According to r2SCAN+rVV10, Ba2ZnAsN in P21/m (at 600 K) has a cutoff frequency for 50% of the phonon heat transport in 100 nm grains of 47 1/cm and a cutoff frequency for 90% of the phonon heat transport in 100 nm grains of 127 1/cm.